Simulation summary

monoclinic HfO2 [P21/c], Lu on Hf's site next to W on Hf's site, charge 0, spin 1/2, about C1 symmetry, nucleus: W with 7 O at 1.92 to 2.22 Å, part of the defect and with the most spin / PBEsol on HSE06 geometries / ∫(ρ↑ − ρ↓) dV over the atom's Voronoi cell: 0.688 electrons